First-principles data

optB88-vdW//rev-vdW-DF2 gives BH2Cl adsorbed on the Mo(321) surface (remark: the same calculation in rev-vdW-DF2 missed its lab check on binding energies; some starts fell apart, so it may be short-lived) a harmonic-oscillator adsorption free energy at 10 Pa, 200 °C of -1.26 eV, a harmonic-oscillator adsorption free energy at 10 Pa, 300 °C of -1.00 eV and a harmonic-oscillator adsorption free energy at 10 Pa, 400 °C of -0.74 eV.

optB88-vdW//rev-vdW-DF2 predicts that CH2CHOH adsorbed on Ru(0001) (remark: the same calculation in rev-vdW-DF2 missed its lab check on binding energies) has a harmonic-oscillator adsorption free energy at 10 Pa, 200 °C of -0.10 eV, a harmonic-oscillator adsorption free energy at 10 Pa, 300 °C of 0.18 eV and a harmonic-oscillator adsorption free energy at 10 Pa, 400 °C of 0.45 eV.

rev-vdW-DF2 predicts that Rh(CH2CHCHCH2)Cp adsorbed on Rh(111) (remark: this method missed its lab check on binding energies; some starts fell apart, so it may be short-lived) has a harmonic-oscillator adsorption free energy at 10 Pa, 200 °C of -1.53 eV, a harmonic-oscillator adsorption free energy at 10 Pa, 300 °C of -1.25 eV and a harmonic-oscillator adsorption free energy at 10 Pa, 400 °C of -0.98 eV.

r²SCAN+rVV10//rev-vdW-DF2 gives SiO adsorbed on Si-terminated NbSi2(10-12) (remark: the same calculation in rev-vdW-DF2 missed its lab check on binding energies) a harmonic-oscillator adsorption free energy at 10 Pa, 200 °C of -1.79 eV, a harmonic-oscillator adsorption free energy at 10 Pa, 300 °C of -1.54 eV and a harmonic-oscillator adsorption free energy at 10 Pa, 400 °C of -1.29 eV.

optB88-vdW//rev-vdW-DF2 gives Al(N(CH3)2)2(EtCp) adsorbed on Al/Ir-terminated IrAl(110) (remark: the same calculation in rev-vdW-DF2 missed its lab check on binding energies) a harmonic-oscillator adsorption free energy at 10 Pa, 200 °C of -1.64 eV, a harmonic-oscillator adsorption free energy at 10 Pa, 300 °C of -1.28 eV and a harmonic-oscillator adsorption free energy at 10 Pa, 400 °C of -0.93 eV.

optB88-vdW//rev-vdW-DF2 gives AlHCl2 adsorbed on Al/Co-terminated CoAl(110) (remark: the same calculation in rev-vdW-DF2 missed its lab check on binding energies) a harmonic-oscillator adsorption free energy at 10 Pa, 200 °C of -1.42 eV, a harmonic-oscillator adsorption free energy at 10 Pa, 300 °C of -1.17 eV and a harmonic-oscillator adsorption free energy at 10 Pa, 400 °C of -0.93 eV.

rev-vdW-DF2 predicts that CH3Cl on Co/Si-terminated CoSi2(110) (remark: this method missed its lab check on binding energies) has a harmonic-oscillator adsorption free energy at 10 Pa, 200 °C of 0.56 eV, a harmonic-oscillator adsorption free energy at 10 Pa, 300 °C of 0.77 eV and a harmonic-oscillator adsorption free energy at 10 Pa, 400 °C of 0.98 eV.

rev-vdW-DF2 predicts that CH3N(CH3)CCH on Al/Ni-terminated NiAl(110) (remark: this method missed its lab check on binding energies) has a harmonic-oscillator adsorption free energy at 10 Pa, 200 °C of -1.05 eV, a harmonic-oscillator adsorption free energy at 10 Pa, 300 °C of -0.77 eV and a harmonic-oscillator adsorption free energy at 10 Pa, 400 °C of -0.49 eV.

optB88-vdW//rev-vdW-DF2 predicts that WBr5/t-WSi2(112) (Si-terminated) (remark: the same calculation in rev-vdW-DF2 missed its lab check on binding energies) has a harmonic-oscillator adsorption free energy at 10 Pa, 200 °C of -1.92 eV, a harmonic-oscillator adsorption free energy at 10 Pa, 300 °C of -1.63 eV and a harmonic-oscillator adsorption free energy at 10 Pa, 400 °C of -1.34 eV.

optB88-vdW//rev-vdW-DF2 predicts that WOCl adsorbed on W(110) (remark: the same calculation in rev-vdW-DF2 missed its lab check on binding energies) has a harmonic-oscillator adsorption free energy at 10 Pa, 200 °C of -5.05 eV, a harmonic-oscillator adsorption free energy at 10 Pa, 300 °C of -4.75 eV and a harmonic-oscillator adsorption free energy at 10 Pa, 400 °C of -4.45 eV.

r²SCAN+rVV10//rev-vdW-DF2 predicts that TiCpCl3 adsorbed on Al-terminated Al3Ti(110) (remark: the same calculation in rev-vdW-DF2 missed its lab check on binding energies; may include the slab's own magnetism) has a harmonic-oscillator adsorption free energy at 10 Pa, 200 °C of 0.17 eV, a harmonic-oscillator adsorption free energy at 10 Pa, 300 °C of 0.42 eV and a harmonic-oscillator adsorption free energy at 10 Pa, 400 °C of 0.67 eV.

RPBE//rev-vdW-DF2 gives AlH2(N(CH3)2) adsorbed on Al-terminated Al3Ta(110) (remark: the same calculation in rev-vdW-DF2 missed its lab check on binding energies) a harmonic-oscillator adsorption free energy at 10 Pa, 200 °C of -0.15 eV, a harmonic-oscillator adsorption free energy at 10 Pa, 300 °C of 0.13 eV and a harmonic-oscillator adsorption free energy at 10 Pa, 400 °C of 0.41 eV.